DFT results

Formula, Symmetry, Theory, Remark, Result
CuAgCdSiSe2Te2, C2, r2SCAN, doubtful, harmonic mean of the directional hole effective masses 0.244 m_0
TaPt2S2Se4, P3m1, r²SCAN+D3(BJ), -, E_f -0.63 eV per atom